Simulation summary

VNbC2 (P-6m2) was studied in AM05, where its energy of formation equals -0.32 eV per atom.

Within DFT-PBEsol, ordered Mg0.5Zn0.5O (P-6m2) is found to have a mean electron mass of 0.24 electron masses.